We ran HISS on the (100) surface of NbW2 [Cmmm] (9.5 Å film) and found that its calculated band gap is 0.0 eV. When NiV2Se4 [C2/m, no. 12] is calculated with HSE, the calculated band gap is 0.0 eV. We ran GGA-PBEsol on Lu4Se3S [Pm-3m] and found that its mean atomic volume is 21 A^3/atom. We ran PET-MAD-S 1.6 (machine-learned potential) on RuPdZnGa [F-43m] and found that its G_Hill is 89.63 GPa, its isotropic Young's modulus in the Voigt–Reuss–Hill (VRH) scheme is 231.2 GPa, its elastic stiffness c11 is 288.7 GPa, its elastic stiffness c12 is 131.0 GPa, its elastic stiffness c44 is 97.63 GPa and its Poisson's ratio from the Hill-averaged bulk and shear moduli is 0.290. We ran r²SCAN+SOC on the (001) surface of LaVO4 [I41/a] (11.9 Å film) and found that its VBM depth below vacuum is 7.1 eV. We ran GGA-PBEsol on RbLiZnTe2 [I-4m2, no. 119] (remark: doubtful: it relaxed to a cell whose proportions differ from the given one's by over 8%) and found that its direction-averaged hole mass m_h (harmonic mean) is 0.448 mₑ. When Sr2LaNbN4 [Pmn2_1, no. 31] is calculated with mBEEF, the calculated widest band gap in the vicinity of the Fermi level is 2.326 eV and the calculated E_LUMO − E_HOMO is 2.326 eV. We ran HSE on the (100) surface of TaGa2Al [I4/mmm] (7.6 Å film) and found that its work function Φ is 4.3 eV. We ran HSE on As(Se) in chalcopyrite copper aluminum selenide (1 in 16) and found that its calculated widest band gap in the vicinity of the Fermi level is 2.010 eV and its calculated E_LUMO − E_HOMO is 0.000 eV. In experiments on undoped CuAlSe2 (I-42d), the band gap is 2.7 eV. When a (001) film of Y4Ga2N (about 15 Å thick (on the ordered crystal's own axes)) is calculated with GGA-PBEsol, the N(E) within ~0.2 eV of E_F is 0.512 states/eV per atom. When Au(Ni) (site 2 of 3) in Ni8In2Bi [P4/mmm, no. 123] (1 in 32) is calculated with MACE-MPA-0 (machine-learned potential), the energy of substitution is 0.2 eV. We ran HSE on K2LiRhH6 [Fm-3m] and found that its mean atomic volume is 12 A^3/atom. When Te substituting for Ta in M-type LuTaO4 [C2/c] (1 in 4) is calculated with DD-RSH-CAM (remark: doubtful), the calculated widest band gap in the vicinity of the Fermi level is 2.523 eV. We ran M06-SX on Al2B2PAs3 [P1, no. 1] and found that its calculated band gap is 1.2 eV. We ran GAM on the (110) facet of Hf2AgCu [P4mm, no. 99] (11.7 Å film) and found that its work function Φ is 4.1 eV. We ran HSE on the (110) facet of ScPtAgIn [F-43m, no. 216] (4.7 Å film) and found that its work function Φ is 4.1 eV. When La4PdPSeS [P2/m, no. 10] is calculated with LAK (remark: doubtful: it includes the strain energy of another functional's geometry), the E_mix (ref. La4PdPS2 and La4PdPSe2, both P2/m) is -1.330 meV per atom. When Sb(Ir) in NiAs-type IrSn (16.7% Sb) is calculated with r²SCAN, the a-axis length is 4.209 Å, the cell length c is 5.425 Å, the average distance from the dopant site to its 8 nearest neighbors is 2.924 Å and the relative change in mean atomic volume is 7.210 %. We ran rev-vdW-DF2 on La2PdAl2 [C2/m] (remark: doubtful: it includes the strain energy of another functional's geometry) and found that its formation energy per atom is -0.6 eV/atom. When Mo(Zn) in zinc telluride [P6_422, no. 181] (1 in 12) is calculated with GGA-PBEsol, the total magnetization of the cell is 2 Bohr magnetons and the maximum spin magnetic moment on a single atom is 1.503 Bohr magnetons. When the (001) facet of rocksalt indium(II) selenide [Fm-3m, no. 225] (11.6 Å film) is calculated with GGA-PBEsol, the surface energy is 0.3 J m-2. When Au4Cu5 [I4/mmm, no. 139] is calculated with r²SCAN, the N(E) within ~0.4 eV of E_F is 0.258 states/eV per atom. We ran PET-OMat-S (machine-learned potential) on Sc8C2BiPb3 [Amm2] and found that its formation energy per atom is -0.7 eV/atom. We ran HSE on the (11-20) facet of In2AuCoSb2 [R-3m, no. 166] (6.7 Å film) and found that its work function Φ is 4.4 eV.